Calculated properties

We ran r²SCAN+D3(BJ) on trigonal Sn3Se4Te2 (P3m1) and found that its volume is 28.3 Å³/atom.

We ran DFT-PBEsol on trigonal Mo4NbV (P-3m1) and found that its volume is 15.2 Å³/atom.